Computed values

According to DFT-LDA, CuIn3P2S2 (P-4m2) has a ΔE_f of -0.4 eV per atom.

At the PET-OMat-S (machine-learned potential) level, Zr2Zn2AlIn3 (Fmmm) shows a ΔE_f of -0.3 eV per atom.

According to GGA-PBEsol, MgBeSi2As4 (I-4) has a ΔE_f of -0.2 eV per atom.

According to PET-OMAD-S+D3(BJ) (machine-learned potential), AgCuCdGeSe3S (P1) has a ΔE_f of -0.3 eV per atom.

According to HSE, Ca3AsBrCl2 (P4/mmm) has a ΔE_f of -2.1 eV per atom.

According to LAK, BaSr2MgO (P4/mmm) has a ΔE_f of -1.2 eV per atom.

At the GGA-PBEsol level, Pd6FeCoAg4 (I4/mmm) (remark: not the ground state) shows a ΔE_f of 0.0 eV per atom.

According to GGA-PBEsol, Fe5Ga (Cmmm) has a ΔE_f of -0.1 eV per atom.

At the OFR2 level, CaGa2As2O7 (R32) shows a ΔE_f of -1.9 eV per atom.

According to MACE-MPA-0+D3(BJ) (machine-learned potential), Ca3PBrI2 (Pm) has a ΔE_f of -1.6 eV per atom.

At the GGA-PBEsol level, AlZr3Ti2 (P4/mmm) shows a ΔE_f of -0.1 eV per atom.

According to PET-OMat-S (machine-learned potential), V3Al (P4/mmm) has a ΔE_f of -0.2 eV per atom.